Computed values

LAK on r2SCAN geometries gives an O atom (bonded to 2 Ga and 1 Zn; 3.70 Å from the defect) at interstitial H (charge -1; as a hydroxyl; nearest metals Ga at 2.4 Å, Zn at 2.6 Å, In at 2.6 Å, Ga at 3.0 Å and Ga at 3.1 Å) in a-InGaZnO$_{4}$ (low density, 4.75 g/cc) (remark: such values missed their lab check; a learned potential made the glass; metals trap two of the electrons, and in HSE06 such forms are almost never as stable as charge +1; includes a lasting rearrangement of the glass) a ¹⁷O quadrupolar coupling constant C_Q of -4.97 MHz.